When one adsorbed chromium atom at a step with a triangular microfacet (B type) on the (111) surface of palladium is calculated with DFT-PBEsol (remark: the same calculation in r2SCAN+rVV10 missed its lab check on barriers; the adatom is metastable, as it's lower once it enters or rearranges the surface), the upper-terrace diffusion barrier (hopping) is 0.080 eV, the energy barrier for hops parallel to the step, at its lower edge is 0.359 eV, the step-descent barrier by hopping, from the upper step edge is 0.705 eV, the ES barrier for descent by hopping, E_saddle(step) − E_saddle(terrace) is 0.657 eV, the push-out barrier for step descent, from the upper edge is 0.136 eV and the ΔE_ES for the exchange mechanism, E_TS(descent) − E_TS(terrace) is 0.088 eV.